DFT results

Task: estimate the PBE0@PBE result for a nanosheet of indium(II) selenide (-1.2% uniaxial strain in its plane, at right angles to a shortest lattice vector).
Answer: electron affinity 3.94 eV

Q: What does DFT (PBEsol) give for a nanosheet of gallium monosulfide (+1.6% uniaxial strain along a shortest lattice vector)?
A: The electron affinity is 3.81 eV.

Task: estimate the TPSS result for a sheet of ScNbN2Br2 (remark: doubtful).
Answer: electron affinity 6.07 eV

Task: estimate the r2SCAN meta-GGA result for a nanosheet of CdTeMoO6.
Answer: electron affinity 4.74 eV